First-principles data

Q: What does PBEsol give for NbMnRuIr (space group F-43m, no. 216) (+1% biaxial strain in the (111) plane, other dimensions held)?
A: The magnetization M is 1.19 μB/atom.

Task: estimate the HISS result for MoIr<sub>2</sub>CuAl<sub>4</sub> (space group P4mm, no. 99).
Answer: magnetization M 0.21 μB/atom

Task: estimate the optB86b-vdW+U result for FrMnCl<sub>3</sub> (space group P6<sub>3</sub>/mmc, no. 194) (remark: not the ground state).
Answer: magnetization M 1.00 μB/atom

Q: What does HSE06 give for PrMnSi (space group P4/nmm) (on the lattice of PrRhSi)?
A: The magnetization M is 1.90 μB/atom.